DFT results

Crystal  Space group  Case  Method  Result  experiment
Mg3SnSe2Te2  R3m  +2.4% biaxial strain in the (11-20) plane, other dimensions held  PBEsol  theoretical minimum direct band gap 1.117 eV  -
rhombohedral InB6As7  R3  -  HSE06  theoretical minimum direct band gap 2.839 eV; harmonic mean of the directional hole effective masses 0.244 m0  -
rhombohedral CaLu2ZrO6  R3  -  mBJ  theoretical minimum direct band gap 5.637 eV  -
trigonal HgZn2S2Se  P3m1  -  HSE06  theoretical minimum direct band gap 1.053 eV  -
Sc2CI2  P-3m1  -  HSE06+D3  theoretical minimum direct band gap 1.978 eV  -
orthorhombic PtSeO4  Cmcm  P = 7.5 GPa  LDA  theoretical minimum direct band gap 0.771 eV  -
tetragonal LiCuSO4  I-4  -  B1WC  theoretical minimum direct band gap 3.820 eV  -
willemite-II silicon nitride  -  +1% (001) biaxial strain  GFN1-xTB (tight binding)  theoretical minimum direct band gap 4.751 eV  unstrained Si3N4 (c (cubic), Fd-3m): band gap 4.8 eV
C2H6Br5SeTa  Cmc21  -  DSH  theoretical minimum direct band gap 4.064 eV  -
trigonal Ba3P2O2Se6  P-3m1  -  evGW0@r2SCAN  theoretical minimum direct band gap 2.796 eV  -
rhombohedral SbGaF6  R-3  -  evGW@r2SCAN  theoretical minimum direct band gap 7.635 eV  -
orthorhombic BaLuCuS2Te  Cmcm  -  SCAN0  theoretical minimum direct band gap 2.117 eV  -